Simulation summary

| crystal | space group | system | theory | remark | result |
|---|---|---|---|---|---|
| DyPS4 | I41/acd | O on S's site, site 32g at 0.07 0.0 0.84, in the growth that favours it most | r2SCAN with HSE06 band edges | - | E_f(q = 0, EF = E_VBM) 0.63 eV; E_f(q = -1, EF = E_VBM) 3.99 eV; E_f(q = -2, EF = E_VBM) 7.17 eV |
| ZrTi2N4 | Cmcm | Ti and Zr on each other's sites, charge: 0 | r²SCAN | - | formation energy of a pair of neighbouring anti-site defects 1.19 eV |
| α-silicon nitride | - | Ca at the Si position, multiplicity 6, Wyckoff letter c, fractional position 0.08, 0.51, 0 | DD-RSH-CAM | further charges may be stable | (-/2-) defect level above the top of the valence band 3.62 eV; (-/2-) defect level below the bottom of the conduction band 3.68 eV |
| SnTi4S8 | #166 | (10-11) surface plane, outermost layer 2 S, subsurface 2 Ti | r²SCAN | - | workfunction 5.67 eV |
| AlAuLa | #62 | (100) surface plane, outermost layer Au, subsurface Al | r²SCAN | - | workfunction 4.04 eV |
| dibarium trisilicate (Ba2Si3O8) | #14 | F at the O position, site multiplicity 4, Wyckoff letter e, coordinates 0.23 0.23 0.48 | r2SCAN with HSE06 band edges | - | zero-phonon transition energy for hole capture by the q = -1 defect 4.48 eV; E_rel (h⁺ capture at q = -1) 2.24 eV; emission maximum assuming radiative hole capture by a center of charge -1 2.24 eV; 300 K emission peak width (FWHM) for capture of a VBM hole by the -1 charge state 0.93 eV |
| ilmenite-type MgGeO3 | R-3 | N on O's site | r2SCAN with HSE06 band edges | further charges may be stable | zero-phonon transition energy for hole capture by the q = -1 defect 3.01 eV; E_rel (h⁺ capture at q = -1) 1.16 eV; avg. phonon energy (h⁺ capture at q = -1) 66 meV; lower bound on the HR factor for hole capture at charge -1 17.6; crossing-point barrier for nonradiative multiphonon hole capture by the center in charge state -1 0.74 eV; emission maximum assuming radiative hole capture by a center of charge -1 1.85 eV |
| zinc pyroarsenate (Zn2As2O7) | #15 | F at the O position, site (0.05, 0.35, 0.44), multiplicity 8, Wyckoff letter f | r2SCAN with HSE06 band edges | - | (+/-) defect level above the top of the valence band 2.62 eV; (+/-) defect level below the bottom of the conduction band 1.58 eV |
| Rb3H6TeO6Cl3 | #167 | (11-20) surface plane, outermost layer Cl, subsurface 2 Rb | r²SCAN | - | energy of filled surface states above the top of the valence band 0.23 eV; mean in-plane tensile surface stress 0.3 N/m |
| Ca0.125Sr0.875SiO3 | #2 | random mixed crystal | r²SCAN | - | formation energy per atom -3.25 eV atom⁻¹ |
| α-aluminium fluoride | #167 | Cu at an interstitial site | HSE | - | PL FWHM (300 K, electron capture, initial charge +2) 0.91 eV |
| MnAlSi | I4mm | (101) surface, ending in half a plane of Si over Mn, from the bulk band edges | r²SCAN | - | electron affinity 3.93 eV |
| Ga2Co3Ge2 | #71 | (001) surface plane, outermost layer Ge, subsurface Co and, on the other side, outermost layer Ga, subsurface Co | r²SCAN | - | surface energy averaged over both terminations 1.68 J/m^2; isotropic part of the mean tensile surface stress 1.8 N/m |
| wurtzite aluminum antimonide | #186 | Al interstitial | r2SCAN+rVV10 with HSE06 band edges | - | (+/0) defect level above the top of the valence band 1.48 eV; (+/0) defect level below the bottom of the conduction band 0.16 eV |
| chalcopyrite ZnSiP2 | I-42d | Si on Zn's site | HSE | - | (2+/+) defect level above the top of the valence band 1.36 eV; (2+/+) defect level below the bottom of the conduction band 0.63 eV; (+/0) defect level above the top of the valence band 1.86 eV; (+/0) defect level below the bottom of the conduction band 0.13 eV |
| ordered Mg0.5Zn0.5Te | #160 | (01-18) surface plane, outermost layer MgZnTe2, subsurface MgZnTe2 | r2SCAN+rVV10 | - | surface energy averaged over both terminations 0.43 J/m^2; isotropic part of the mean tensile surface stress 0.3 N/m |
| MgCd3Se4 | P-43m | (110) surface, ending in Cd2Se2 over MgCdSe2, from the bulk band edges | HSE | - | electron affinity 4.50 eV |
| InP | - | F migration by the interstitial mechanism, zinc-blende, charge -1 | r²SCAN | not checked against measurements | 3D migration barrier 1.10 eV |
| MnLaN2 | #59 | (101) surface plane, outermost layer La, subsurface MnN | r²SCAN | The ionisation energy lies outside the usual range, so it may be wrong | on-site magnetic moment μ of the outermost Mn atoms 2.92 μB |
| Zr3N4 | Pnma | interstitial H | HSE | - | (+/-) defect level above the top of the valence band 1.84 eV; (+/-) defect level below the bottom of the conduction band 0.15 eV |
| Rb2Te3 | #62 | I at the Te position, Wyckoff position 4c at (0.24, 0.25, 0.78), growth conditions giving the defect its lowest formation energy | r2SCAN+rVV10 with HSE06 band edges | - | E_f(q = +1, EF = E_VBM) 0.22 eV; E_f(q = -1, EF = E_VBM) 1.68 eV |
| PdNa2S2 | #36 | neutral Na vacancy, Wyckoff position 4a at (0, 0.07, 0), Na-rich limit | r²SCAN | - | ΔEf 2.76 eV |
| AgCuPSe4 | I-4 | (101) surface, ending in half a plane of Se over Ag and, on the other side, ending in half a plane of Se over Se and Cu | r2SCAN+rVV10 | - | surface energy averaged over both terminations 0.35 J/m^2; isotropic part of the mean tensile surface stress 0.0 N/m |
| Ta0.5Ho0.5B2 | P6/mmm | random alloy | r²SCAN | - | average volume per atom 10.2 Å³/atom |
| GdTi0.375Ga0.625O3 | #62 | random mixed crystal | r2SCAN+U | - | formation energy per atom -3.22 eV atom⁻¹ |
| SrVO5SeF | #61 | O vacancy, multiplicity 8, Wyckoff letter c, fractional position 0.13, 0.61, 0.39 | r2SCAN with HSE06 band edges | further charges may be stable | (2+/+) defect level above the top of the valence band 2.11 eV; (2+/+) defect level below the bottom of the conduction band 2.38 eV; (+/0) defect level above the top of the valence band 2.44 eV; (+/0) defect level below the bottom of the conduction band 2.05 eV |
| takedaite (tricalcium diborate) | - | Cl at the O position | r2SCAN with HSE06 band edges | - | (+/-) defect level above the top of the valence band 4.49 eV; (+/-) defect level below the bottom of the conduction band 2.26 eV |
| LaCN2F | #63 | La vacancy, equilibrated with the crystal's decomposition phases | r2SCAN with HSE06 band edges | further charges may be stable | E_f(q = +1, EF = E_VBM) 9.26 eV; E_f(q = 0, EF = E_VBM) 9.88 eV; E_f(q = -1, EF = E_VBM) 10.37 eV; E_f(q = -2, EF = E_VBM) 11.03 eV; E_f(q = -3, EF = E_VBM) 12.27 eV |
| PtRuY2 | #123 | (102) surface plane, outermost layer PtRuY2, subsurface PtRuY2 | r²SCAN | - | workfunction 3.57 eV |
| LiCa7Ge3H3 | Pnma | Mg on Li's site, in the growth that favours it most | r2SCAN with HSE06 band edges | - | E_f(q = +1, EF = E_VBM) -0.10 eV; E_f(q = 0, EF = E_VBM) 1.13 eV |
| hexagonal lanthana | - | interstitial Na diffusion, q = +1 | HSE | this method missed its lab check | migration energy barrier Em within the (0 0 1) plane 1.46 eV |
| GaRh2Nb2Sb | #122 | (101) surface plane, outermost layer half a plane of Rh, subsurface NbSb, Rh and NbGa, from the bulk band edges | HSE | - | electron affinity 3.61 eV |